First-principles data

compound, symmetry, case, method, remark, result
OH-terminated α-cristobalite SiO2(101) bearing 4.9 single Si–OH groups per square nanometer, -, "surface O atom (bonded to H, and to C of the adsorbate; accepting an H bond from O, donating an H bond to O; 1.3 Å above the adsorbate-free surface's top heavy atom) beside reacted butanal (turned into C4H9O2 (with OH from the slab, on Si)), 0.61 nm⁻² coverage", PBEsol ΔSCF on r2SCAN+rVV10 geometries, "its lab check passed, but had no case like this; other products may be lower", "O 1s BE (vs. E_vac of the adsorbate-free surface, one-point calibration to experiment) 538.50 eV; XPS chemical shift of O 1s from the substrate component 0.56 eV"
amorphous In-Ga-Zn oxide (In:Ga:Zn = 2:1:1), -, "O atom (bonded to 3 In; 3.98 Å from the defect) at an O vacancy holding one H (charge +1; as H on metal; the missing O was bonded to 1 In, 1 Ga and 1 Zn; nearest metals Ga at 1.7 Å, Zn at 2.1 Å, In at 2.1 Å, In at 3.6 Å and In at 3.8 Å)", DFT-r2SCAN, "not checked against measurements; a learned potential made the glass; without the cell's charged background, about 0.2 eV higher per unit of positive charge; with the core hole its sign may differ", initial-state contribution to the O 1s binding energy shift from the average over O atoms in the defect-free film -0.20 eV; initial-state O 1s core-level shift (CLS) from the same atom's binding energy in the pristine structure -0.03 eV
[WO2(HPO4)(OH)(H2O)2]- (solvent: water), -, "distorted octahedral, singlet, ligand bound by 1 phosphoryl O, protonated at phosphoryl O; ligand, in any protonation state: phosphate", ωB97M-V/SMD//B3LYP-D4 with no outer waters, -, HOMO eigenvalue -10.316 eV; lowest unoccupied MO energy (orbital may be spatially diffuse) 0.760 eV; continuum solvation energy -352.7 kJ/mol; dipole moment μ about the centre of mass 14.35 D
"indium gallium oxide (amorphous, 1 In per 1 Ga)", -, "O atom (bonded to 1 In and 2 Ga; 3.75 Å from the defect) at an O vacancy holding one H (charge +1; as H on metal; the missing O was bonded to 2 In and 1 Ga; nearest metals In at 1.8 Å, In at 2.0 Å, Ga at 2.8 Å, In at 3.6 Å and Ga at 3.7 Å)", DFT-r2SCAN, such values missed their lab check; a learned potential made the glass; includes a lasting rearrangement of the glass, ¹⁷O quadrupole coupling C_Q (eQV_zz/h) 3.65 MHz; ηQ 0.45
monoclinic O2Zr, P21/c, "V_O–V_O, charge +1, spin 1/2, on the O site with 4 Zr at a mean 2.21 Å and the O site with 3 Zr at a mean 2.09 Å, about C1 symmetry, nucleus: Zr with 7 O at 2.05 to 2.28 Å, 6.3 Å from the atom with the most spin", DD-PBE0 on HSE06 geometries, -, site spin magnetisation (Voronoi-cell integration) 0.003 electrons
gaseous GaH3(OH2), -, name: aquatrihydridogallium, r2SCAN-D4//ωB97X-D3(BJ), not checked against measurements, vertical ionization potential 10.03 eV; IE_ad 9.01 eV; AEA to a weakly bound anionic complex of fragments 0.34 eV; negative-ion vertical detachment energy (ion made up of loosely held fragments) 1.55 eV
"w-Al0.75Sc0.25N(0001) capacitor (Cr(111) electrodes, shorted, V = 0)", -, "8 cation monolayers, alloy ordered with zigzag chains of the minor cation, misfit taken up by straining the bcc Cr, atomically abrupt interfaces, no domain walls", RPBE on r2SCAN+rVV10 geometries, not checked against measurements; the electrode is strained by up to 7.1%; an electrode reconstructed; sensitive to spin, out-of-plane electric field in the film (negative when opposite to the polarization) 0.3 MV/cm
clean W(110) vs. a-Si3N4 bearing 4.3 NH2/nm² and 4.3 NH/nm², -, "initial uptake of Mo(C6H6)2 after the inhibitor acetylacetone (enol) (100 Pa; a full layer wherever it stays), p_precursor = 10 Pa", transition-state theory on rev-vdW-DF2//r2SCAN+rVV10 (no better than guessing on published processes), "this method missed its lab check on sticking probabilities; first steps on ideal surfaces, not a film's selectivity; one patch of a glass that a learned potential made; the limits are for a further step that takes 1 s or no time; the slab has a lower form; this approach missed its lab check on selectivity; uptake on Si3N4 may be too low; uptake on W(110) is rough", "lower bound on the uptake rate on W(110) relative to that on Si3N4 at 150 °C, as log10 -5.8; lower bound on the uptake rate on W(110) relative to that on Si3N4 at 250 °C, as log10 -4.8; lower bound on the uptake rate on W(110) relative to that on Si3N4 at 350 °C, as log10 -4.1; upper estimate of log10 of the uptake rate on W(110) relative to Si3N4 at 150 °C -2.2; upper estimate of log10 of the uptake rate on W(110) relative to Si3N4 at 250 °C -2.0; upper estimate of log10 of the uptake rate on W(110) relative to Si3N4 at 350 °C -1.9"
freestanding (010)-oriented monoclinic Hf0.5Zr0.5O2 (P21/c) thin film with a thickness of 6 cation layers, -, "Hf/Zr in alternate layers, double-sided adsorption, 1 HF per side, cell area 27 Å²", LDA on r2SCAN+rVV10 geometries, not checked against measurements; sensitive to the arrangement of H, absolute vacuum-level difference between the two surfaces 0.00 eV
Ir3Sn7, Im-3m, structure optimized with r2SCAN, HSE06 + Boltzmann transport with a constant relaxation time, "the same calculation in r2SCAN missed its lab check on Hall coefficients for a constant mean free path; its Fermi surface is small, so slight doping could change this greatly", low-field Hall coefficient R0 at T = 295 K 441 ×10⁻¹⁰ m³/C
Ta, Im-3m, slip by [001] on (100), DFT-r2SCAN, -, magnitude of the slip vector 3.305 angstrom
gas-phase dissociative electron attachment e⁻ + MgCpBr → MgCp⁻ + Br, -, -, CCSD(T)//ωB97X-D3(BJ), not checked against measurements, thermochemical threshold Eth(0 K) 3.31 eV
the reaction cyclo[CH2CH2CHCHCH2CHCHCH]* + O* → cyclo[CCH2CH2CHCHCH2CHCH]* + OH* on Rh(211), -, -, optB88-vdW//rev-vdW-DF2, not checked against measurements, "reaction energy E_rxn, non-interacting separate adsorbates -0.28 eV"
"Pca21-phase Hf0.5Zr0.5O2 with scandium on 6.25% of its cation sites, 1.56% of its O sites vacant to compensate and a further 1.56% vacant without compensation", -, "at zero stress, single quasirandom Hf15Zr15Sc2O62 supercell without domain walls, tensor axes: 1 long axis, 3 along P (P = 0 in fluorite)", DFT-r2SCAN, not checked against measurements, elastic tensor component C44 84 GPa; elastic tensor component C55 79 GPa; elastic tensor component C66 115 GPa
electron-impact polar dissociation of Mg(NH2) gas to NH2⁻ + Mg⁺, -, -, ωB97M-V//ωB97X-D3(BJ), not checked against measurements, thermochemical threshold Eth(0 K) 8.75 eV
"Cl-terminated Si(100)-(2×1), one Cl per dimer atom", -, "etch step (*Si)2(*SiCl)Si• + SF4(g) → (*Si)2(*SiCl)SiF + SF3(g) (the dangling bond taking F from SF4), 1.18 nm² slab cell", transition-state theory on rev-vdW-DF2//r2SCAN+rVV10, r2SCAN+rVV10 missed its lab check on barriers; its electronic state is in doubt; semilocal DFT tends to lower or remove radicals' barriers, "log10 of the rate per vacant site in s⁻¹ for barrier crossing from the gas phase, 1 Torr and 25 °C 4.1; log10 of the rate per vacant site in s⁻¹ for barrier crossing from the gas phase, 1 Torr and 250 °C 3.2; log10 of the rate per vacant site in s⁻¹ for barrier crossing from the gas phase, 1 Torr and 600 °C 2.9; lg(k/s⁻¹) at 25 °C, reactant already adsorbed 11.2"